Calculations on Li10 P4 S16 Zn1 in P1 with HSE06 yield a calculated electronic band gap of 3.8 eV. With r2SCAN, we obtain for intermetallic VPd2Au6 in C2/m an elastic stiffness constant C44 of 54.9 GPa, an elastic stiffness constant C55 of 41.8 GPa, an elastic stiffness constant C66 of 60.5 GPa, an elastic stiffness constant C15 of 0.9 GPa, an elastic stiffness constant C25 of 0.1 GPa and an elastic stiffness constant C35 of 0.3 GPa.